Computed values

Compound, Space group, Theory, Remark, Net magnetic moment [μB per atom]
Y4Rh3Pt9 intermetallic, "R-3, rhombohedral", r2SCAN, -, 0.00
Tl2Sr3O4 (thallium strontium oxide), "P-3m1, trigonal", r²SCAN+rVV10, -, 0.00
Bi11GdGe12Te36, "C2, monoclinic", r²SCAN+rVV10, the magnetic order is undecided, 0.12
NbCoSn, F-43m, r2SCAN, -, 0.00
ZnMgGeSeBrCl3, "Pm, monoclinic", r2SCAN, -, 0.00
La2TiTa3N8, Cm, PBEsol, -, 0.00
In2TiZrSi3Te, "Cmcm, orthorhombic", r²SCAN+rVV10, -, 0.00
FeSi-type BeAu, -, r2SCAN, -, 0.00